Relaxed structures from a DFT study of NbSi2 (P6222); C40 structure, in tension along [2-1-10]

They can include metastable forms, forms that only their symmetry keeps from distorting, and reference structures, such as a clean host or a free molecule. Many lattices were held, and may come from another functional.

The crystal (NbSi2), relaxed in r2SCAN with its tensile strain held at 1% and its other strains free:
{"group": "C222", "cell": {"a": 4.843, "b": 8.295, "c": 6.569}, "sites": [["Nb", "2b", 0, 0.5, 0], ["Nb", "4k", 0.25, 0.25, 0.3329], ["Si", "4g", 0, 0.1582, 0], ["Si", "8l", 0.2368, 0.0794, 0.6669]]}

The crystal (NbSi2), relaxed in r2SCAN with its tensile strain held at 2.5% and its other strains free:
{"group": "C222", "cell": {"a": 4.915, "b": 8.279, "c": 6.553}, "sites": [["Nb", "2c", 0, 0.5, 0.5], ["Nb", "4k", 0.25, 0.25, 0.8323], ["Si", "4h", 0, 0.1581, 0.5], ["Si", "8l", 0.2357, 0.0797, 0.1672]]}

The crystal (NbSi2), relaxed in r2SCAN with its tensile strain held at 5% and its other strains free:
{"group": "C222", "cell": {"a": 5.035, "b": 8.257, "c": 6.53}, "sites": [["Nb", "2c", 0, 0.5, 0.5], ["Nb", "4k", 0.25, 0.25, 0.8312], ["Si", "4h", 0, 0.1585, 0.5], ["Si", "8l", 0.2339, 0.0799, 0.1677]]}

The crystal (NbSi2), relaxed in r2SCAN with its tensile strain held at 7.5% and its other strains free:
{"group": "C222", "cell": {"a": 5.155, "b": 8.233, "c": 6.509}, "sites": [["Nb", "2d", 0, 0, 0.5], ["Nb", "4k", 0.25, 0.25, 0.1696], ["Si", "4h", 0, 0.3403, 0.5], ["Si", "8l", 0.2318, 0.42, 0.8317]]}

The crystal (NbSi2), relaxed in r2SCAN with its tensile strain held at 10% and its other strains free:
{"group": "C222", "cell": {"a": 5.275, "b": 8.22, "c": 6.487}, "sites": [["Nb", "2c", 0, 0.5, 0.5], ["Nb", "4k", 0.25, 0.25, 0.8293], ["Si", "4h", 0, 0.1611, 0.5], ["Si", "8l", 0.2295, 0.0799, 0.1688]]}

The crystal (NbSi2), relaxed in r2SCAN with its tensile strain held at 12.5% and its other strains free:
{"group": "C222", "cell": {"a": 5.395, "b": 8.2, "c": 6.463}, "sites": [["Nb", "2d", 0, 0, 0.5], ["Nb", "4k", 0.25, 0.25, 0.1718], ["Si", "4h", 0, 0.3372, 0.5], ["Si", "8l", 0.2267, 0.4203, 0.8307]]}

The crystal (NbSi2), relaxed in r2SCAN with its tensile strain held at 15% and its other strains free:
{"group": "C222", "cell": {"a": 5.515, "b": 8.195, "c": 6.431}, "sites": [["Nb", "2c", 0, 0.5, 0.5], ["Nb", "4k", 0.25, 0.25, 0.8274], ["Si", "4h", 0, 0.1644, 0.5], ["Si", "8l", 0.223, 0.0794, 0.1698]]}

The crystal (NbSi2), relaxed in r2SCAN with its tensile strain held at 20% and its other strains free:
{"group": "C222", "cell": {"a": 5.755, "b": 8.183, "c": 6.352}, "sites": [["Nb", "2c", 0, 0.5, 0.5], ["Nb", "4k", 0.25, 0.25, 0.8257], ["Si", "4h", 0, 0.1707, 0.5], ["Si", "8l", 0.2132, 0.0777, 0.172]]}

The crystal (NbSi2), relaxed in r2SCAN with its tensile strain held at 22.5% and its other strains free:
{"group": "C222", "cell": {"a": 5.874, "b": 8.197, "c": 6.298}, "sites": [["Nb", "2c", 0, 0.5, 0.5], ["Nb", "4k", 0.25, 0.25, 0.825], ["Si", "4h", 0, 0.1758, 0.5], ["Si", "8l", 0.208, 0.0764, 0.1738]]}

The crystal (NbSi2), relaxed in r2SCAN with its tensile strain held at 17.5% and its other strains free:
{"group": "C222", "cell": {"a": 5.635, "b": 8.185, "c": 6.394}, "sites": [["Nb", "2c", 0, 0.5, 0.5], ["Nb", "4k", 0.25, 0.25, 0.8265], ["Si", "4h", 0, 0.1676, 0.5], ["Si", "8l", 0.2182, 0.0785, 0.1709]]}

The crystal (NbSi2), relaxed in PBEsol with its tensile strain held at 1% and its other strains free:
{"group": "C222", "cell": {"a": 4.818, "b": 8.251, "c": 6.565}, "sites": [["Nb", "2a", 0, 0, 0], ["Nb", "4k", 0.25, 0.25, 0.6671], ["Si", "4g", 0, 0.3406, 0], ["Si", "8l", 0.2387, 0.42, 0.3331]]}

The crystal (NbSi2), relaxed in PBEsol with its tensile strain held at 2.5% and its other strains free:
{"group": "C222", "cell": {"a": 4.89, "b": 8.234, "c": 6.549}, "sites": [["Nb", "2b", 0, 0.5, 0], ["Nb", "4k", 0.25, 0.25, 0.3322], ["Si", "4g", 0, 0.1594, 0], ["Si", "8l", 0.2379, 0.0803, 0.6672]]}

The crystal (NbSi2), relaxed in PBEsol with its tensile strain held at 5% and its other strains free:
{"group": "C222", "cell": {"a": 5.009, "b": 8.212, "c": 6.525}, "sites": [["Nb", "2d", 0, 0, 0.5], ["Nb", "4k", 0.25, 0.25, 0.1689], ["Si", "4h", 0, 0.3403, 0.5], ["Si", "8l", 0.2363, 0.4194, 0.8323]]}

The crystal (NbSi2), relaxed in PBEsol with its tensile strain held at 7.5% and its other strains free:
{"group": "C222", "cell": {"a": 5.128, "b": 8.188, "c": 6.502}, "sites": [["Nb", "2d", 0, 0, 0.5], ["Nb", "4k", 0.25, 0.25, 0.17], ["Si", "4h", 0, 0.3395, 0.5], ["Si", "8l", 0.2348, 0.4193, 0.8317]]}

The crystal (NbSi2), relaxed in PBEsol with its tensile strain held at 10% and its other strains free:
{"group": "C222", "cell": {"a": 5.247, "b": 8.166, "c": 6.479}, "sites": [["Nb", "2d", 0, 0, 0.5], ["Nb", "4k", 0.25, 0.25, 0.1709], ["Si", "4h", 0, 0.3381, 0.5], ["Si", "8l", 0.233, 0.4192, 0.8311]]}

The crystal (NbSi2), relaxed in PBEsol with its tensile strain held at 12.5% and its other strains free:
{"group": "C222", "cell": {"a": 5.367, "b": 8.148, "c": 6.455}, "sites": [["Nb", "2d", 0, 0, 0.5], ["Nb", "4k", 0.25, 0.25, 0.172], ["Si", "4h", 0, 0.3366, 0.5], ["Si", "8l", 0.2307, 0.4192, 0.8305]]}

The crystal (NbSi2), relaxed in PBEsol with its tensile strain held at 15% and its other strains free:
{"group": "C222", "cell": {"a": 5.486, "b": 8.138, "c": 6.426}, "sites": [["Nb", "2c", 0, 0.5, 0.5], ["Nb", "4k", 0.25, 0.25, 0.827], ["Si", "4h", 0, 0.1651, 0.5], ["Si", "8l", 0.2278, 0.0805, 0.17]]}

The crystal (NbSi2), relaxed in PBEsol with its tensile strain held at 22.5% and its other strains free:
{"group": "C222", "cell": {"a": 5.844, "b": 8.131, "c": 6.295}, "sites": [["Nb", "2d", 0, 0, 0.5], ["Nb", "4k", 0.25, 0.25, 0.176], ["Si", "4h", 0, 0.3259, 0.5], ["Si", "8l", 0.2144, 0.4217, 0.8269]]}

The crystal (NbSi2), relaxed in PBEsol with its tensile strain held at 20% and its other strains free:
{"group": "C222", "cell": {"a": 5.725, "b": 8.127, "c": 6.346}, "sites": [["Nb", "2a", 0, 0, 0], ["Nb", "4k", 0.25, 0.25, 0.6752], ["Si", "4g", 0, 0.3292, 0], ["Si", "8l", 0.2196, 0.4208, 0.3281]]}

The crystal (NbSi2), relaxed in PBEsol with its tensile strain held at 17.5% and its other strains free:
{"group": "C222", "cell": {"a": 5.605, "b": 8.129, "c": 6.389}, "sites": [["Nb", "2d", 0, 0, 0.5], ["Nb", "4k", 0.25, 0.25, 0.1741], ["Si", "4h", 0, 0.3321, 0.5], ["Si", "8l", 0.2238, 0.4201, 0.8291]]}

The crystal (NbSi2), relaxed in RPBE with its tensile strain held at 1% and its other strains free:
{"group": "C222", "cell": {"a": 4.88, "b": 8.358, "c": 6.628}, "sites": [["Nb", "2d", 0, 0, 0.5], ["Nb", "4k", 0.25, 0.25, 0.1671], ["Si", "4h", 0, 0.3411, 0.5], ["Si", "8l", 0.2379, 0.4203, 0.8331]]}

The crystal (NbSi2), relaxed in RPBE with its tensile strain held at 2.5% and its other strains free:
{"group": "C222", "cell": {"a": 4.953, "b": 8.342, "c": 6.612}, "sites": [["Nb", "2a", 0, 0, 0], ["Nb", "4k", 0.25, 0.25, 0.6678], ["Si", "4g", 0, 0.3411, 0], ["Si", "8l", 0.2369, 0.42, 0.3328]]}

The crystal (NbSi2), relaxed in RPBE with its tensile strain held at 5% and its other strains free:
{"group": "C222", "cell": {"a": 5.074, "b": 8.319, "c": 6.587}, "sites": [["Nb", "2c", 0, 0.5, 0.5], ["Nb", "4k", 0.25, 0.25, 0.8311], ["Si", "4h", 0, 0.1593, 0.5], ["Si", "8l", 0.2354, 0.0803, 0.1677]]}

The crystal (NbSi2), relaxed in RPBE with its tensile strain held at 7.5% and its other strains free:
{"group": "C222", "cell": {"a": 5.195, "b": 8.295, "c": 6.567}, "sites": [["Nb", "2c", 0, 0.5, 0.5], ["Nb", "4k", 0.25, 0.25, 0.83], ["Si", "4h", 0, 0.1603, 0.5], ["Si", "8l", 0.2337, 0.0804, 0.1682]]}

The crystal (NbSi2), relaxed in RPBE with its tensile strain held at 10% and its other strains free:
{"group": "C222", "cell": {"a": 5.315, "b": 8.274, "c": 6.545}, "sites": [["Nb", "2d", 0, 0, 0.5], ["Nb", "4k", 0.25, 0.25, 0.1709], ["Si", "4h", 0, 0.3383, 0.5], ["Si", "8l", 0.2318, 0.4196, 0.8312]]}

The crystal (NbSi2), relaxed in RPBE with its tensile strain held at 12.5% and its other strains free:
{"group": "C222", "cell": {"a": 5.436, "b": 8.257, "c": 6.519}, "sites": [["Nb", "2c", 0, 0.5, 0.5], ["Nb", "4k", 0.25, 0.25, 0.8281], ["Si", "4h", 0, 0.1633, 0.5], ["Si", "8l", 0.2292, 0.0803, 0.1694]]}

The crystal (NbSi2), relaxed in RPBE with its tensile strain held at 15% and its other strains free:
{"group": "C222", "cell": {"a": 5.557, "b": 8.246, "c": 6.49}, "sites": [["Nb", "2b", 0, 0.5, 0], ["Nb", "4k", 0.25, 0.25, 0.3271], ["Si", "4g", 0, 0.1651, 0], ["Si", "8l", 0.226, 0.08, 0.6699]]}

The crystal (NbSi2), relaxed in RPBE with its tensile strain held at 20% and its other strains free:
{"group": "C222", "cell": {"a": 5.799, "b": 8.238, "c": 6.411}, "sites": [["Nb", "2c", 0, 0.5, 0.5], ["Nb", "4k", 0.25, 0.25, 0.8249], ["Si", "4h", 0, 0.1708, 0.5], ["Si", "8l", 0.2168, 0.0785, 0.1715]]}

The crystal (NbSi2), relaxed in RPBE with its tensile strain held at 22.5% and its other strains free:
{"group": "C222", "cell": {"a": 5.919, "b": 8.244, "c": 6.357}, "sites": [["Nb", "2d", 0, 0, 0.5], ["Nb", "4k", 0.25, 0.25, 0.1757], ["Si", "4h", 0, 0.3247, 0.5], ["Si", "8l", 0.2109, 0.4226, 0.8268]]}

The crystal (NbSi2), relaxed in RPBE with its tensile strain held at 17.5% and its other strains free:
{"group": "C222", "cell": {"a": 5.678, "b": 8.24, "c": 6.451}, "sites": [["Nb", "2d", 0, 0, 0.5], ["Nb", "4k", 0.25, 0.25, 0.1739], ["Si", "4h", 0, 0.3318, 0.5], ["Si", "8l", 0.2215, 0.4207, 0.8292]]}
